First-principles data

FeIr3 (P4/mmm, no. 123), +3.6% biaxial strain in the (110) plane
functional: PET-OMat-S (machine-learned potential)
highest zone-center phonon frequency of the computed cell: 188.1 cm⁻¹
energy relative to the unstrained structure: 57.78 meV/atom
average of the two in-plane principal stresses (tension taken as positive): 18.04 GPa

Fr2CdTe2 (Ibam, no. 72)
functional: PET-MAD-S 1.6 (machine-learned potential)
bulk modulus K: 14 GPa

Ga4Al3N5P2 (Cm, no. 8)
functional: HSE
calculated energy band gap: 0.4 eV

Ta2WMoP4 (Pmm2, no. 25)
functional: MACE-MPA-0 (machine-learned potential)
volume: 15 Å³/atom

SrInP (P3m1)
functional: MVS
hole eff. mass (directional harmonic avg.): 0.244 m₀

Rb2KTlBr4 (P2/m, no. 10)
functional: N12
lowest Γ-point phonon frequency excluding acoustic modes (imaginary reported as negative): 30.83 cm⁻¹
mean electronic dielectric constant ε∞: 2.856
orientationally averaged refractive index in the long-wavelength limit: 1.690

FePtNi (I4mm, no. 107), +2.4% biaxial strain in the (110) plane, other dimensions held
functional: GGA-PBEsol
net spin moment: 1.3 μ_B/atom

LaZn3Ga (I4mm, no. 107)
functional: PET-OMat-S (machine-learned potential)
c44: 44.34 GPa
Poisson's ratio νH in the Hill approximation: 0.274
longitudinal wave velocity of the polycrystalline aggregate: 4.126 km s⁻¹
transverse acoustic velocity vT in polycrystalline form: 2.303 km s⁻¹
θD from the mean sound velocity: 281.4 K